{"compound": "Ca4CuIn", "space_group": "C2/c", "method": "r2SCAN", "width of the photon-energy range with hyperbolic dispersion [eV]": 0.00, "mean imaginary dielectric constant ε₂ due to interband transitions at wavelengths of 800 to 2500 nm": 39}
{"compound": "intermetallic BaRhIn2", "space_group": "Cmcm", "method": "r2SCAN", "width of the photon-energy range with hyperbolic dispersion [eV]": 0.00, "mean imaginary dielectric constant ε₂ due to interband transitions at wavelengths of 800 to 2500 nm": 31}
{"compound": "Y2SnGe2", "space_group": "P4/mbm", "method": "r2SCAN", "width of the photon-energy range with hyperbolic dispersion [eV]": 0.00, "mean imaginary dielectric constant ε₂ due to interband transitions at wavelengths of 800 to 2500 nm": 38}
{"compound": "intermetallic Y6Rh5Cu", "space_group": "Cmmm", "method": "r2SCAN", "width of the photon-energy range with hyperbolic dispersion [eV]": 0.00, "mean imaginary dielectric constant ε₂ due to interband transitions at wavelengths of 800 to 2500 nm": 35}